Calculated properties

HISS run on V6Mo3Mn2Cr (Cmmm) finished: computed band-gap energy = 0.0 eV
DSH run on Li3NbS3Te (R3m), +2% equibiaxial strain in (0001), other strain components zero finished: computed band-gap energy = 4.4 eV
HSE06 hybrid DFT run on Co3Pt (Pm-3m) finished: computed band-gap energy = 0.0 eV
HSE06 hybrid DFT run on CdCN2 (R-3m), +0.75% strain applied along the [11-20] axis finished: computed band-gap energy = 3.6 eV
EV93 run on In2Al3Sb5 (I-4m2) finished: computed band-gap energy = 1.0 eV
AM05 run on AgCu5 (Cmmm) finished: computed band-gap energy = 0.0 eV
r2SCAN+D4 run on Sr2OTe (P4/nmm) finished: computed band-gap energy = 2.4 eV
vdW-DF-C09 run on SrMoF6 (I4/m), +2% uniaxial strain along [110], other dimensions held finished: computed band-gap energy = 0.0 eV
HISS run on MgZrIrIn (F-43m), +1.5% strain applied along the [110] axis finished: computed band-gap energy = 1.2 eV
DD-r2SCANH run on MgZn3Se2Te2 (Cm) finished: computed band-gap energy = 2.3 eV
HSE06 hybrid DFT run on VPd3 (Pm-3m), +2.25% uniaxial strain along [111] (remark: not the ground state) finished: computed band-gap energy = 0.0 eV
HSE06 hybrid DFT run on Sb2Se2Te (R3m) finished: computed band-gap energy = 0.6 eV
HSE06 hybrid DFT run on Nb3HfCN3 (I4mm) finished: computed band-gap energy = 0.0 eV
r2SCAN+D3(BJ)-ATM run on Mg3ScAg4 (P4/mmm) finished: computed band-gap energy = 0.0 eV
r2SCAN+D3(BJ) run on Au2ZnSiTe4 (I-42m) finished: computed band-gap energy = 0.0 eV
DD-PBE0 run on Ba2SiO4 (P2_1/m) finished: computed band-gap energy = 7.5 eV